Calculated properties

A neutral Se vacancy in a sheet of HfVS2Se2 (36-atom cell) was studied in LDA, where its DOS near EF (about ±0.4 eV) equals 0.469 states/eV per atom, its degree of spin polarisation around EF equals 33.71 %, its total magnetization of the cell equals 6.303 μ_B and its highest spin magnetic moment among all atomic sites equals 1.279 μ_B.

the (1 0 1) intermetallic AgCu2Al2 surface (P4/mbm) (t_film = 10.3 Å) was studied in HSE06, where its theoretical E_gap equals 0.0 eV.

Within PET-OMat-S (machine-learned potential), neutral nickel on the phosphorus site (NiP) in ZrNi4P2 (zirconium nickel phosphide) (P4_2/mnm) (28-atom cell, chemical potentials of the pure elements) is found to have a defect formation energy of 2.6 eV.

Within PBEsol, a neutral antimony monovacancy (VSb) in GaSb (gallium antimonide) (R-3m) (periodic cell with 28 atoms) is found to have a DOS near EF (about ±0.4 eV) of 0.185 states/eV per atom.

Neutral hydrogen in an interstitial position (H(i)) in Rb4MnBr6 (rubidium manganese bromide) (R-3c) (periodic cell with 44 atoms) was studied in PBEsol, where its total magnetization of the cell equals 19 μ_B and its highest spin magnetic moment among all atomic sites equals 4.496 μ_B.

Within GAM, a neutral tantalum monovacancy (VTa) (17-fold site) in Ta5Si3N (P6_3/mcm) (36-atom cell, chemical potentials of the pure elements) (remark: doubtful: it includes the strain energy of another functional's geometry) is found to have a defect formation energy of 4.2 eV.

HfSiC2 (P63mc) was studied in LDA, where its theoretical largest energy gap near the Fermi level equals 0.946 eV and its theoretical electronic gap between occupied and empty levels equals 0.946 eV.

A (0 1 0) slab of CsAgSe4 (cesium silver selenide) (P2_12_12_1) (t_film = 8.9 Å) was studied in PBEsol+D3(BJ) (remark: doubtful: the cell's symmetry or starting geometry may have kept it from a lower structure), where its electron affinity equals 3.7 eV.

Within HISS, the (0 0 1) intermetallic BaPdIn surface (C2/m) (t_film = 17.1 Å) is found to have a work function φ of 2.3 eV.

the (0 0 1) intermetallic Ti2Co7 surface (Fmmm) (t_film = 11.6 Å) was studied in r2SCAN (remark: doubtful), where its surface energy σ equals 2.5 J/m^2.

BeCd2ZnS4 (R3m) was studied in PBEsol, where its bulk modulus B0 equals 69 GPa.

ordered In0.75Al0.25As (Amm2) was studied in B3PW91, where its theoretical E_gap equals 1.2 eV.

intermetallic VFePt2 (Pmmn) was studied in SevenNet-l3i5 (machine-learned potential), where its wavenumber of the lowest-lying optical phonon at the Brillouin zone centre (negative if imaginary) equals 61.98 cm-1.

A neutral sulfur monovacancy (VS) (site 2 of 2) in Pt2ZrS2Te4 (P3m1) (periodic cell with 36 atoms) was studied in r2SCAN+rVV10, where its DOS near EF (about ±0.4 eV) equals 0.340 states/eV per atom.

Within HSE06, antimony replacing tin (SbSn) in intermetallic ZrNbSn (I4/mmm) (substitution level 1/10) is found to have a DOS near EF (about ±0.4 eV) of 0.405 states/eV per atom.

HfTa4C5 (I4/mmm) was studied in GAM, where its DOS near EF (about ±0.2 eV) equals 0.298 states/eV per atom.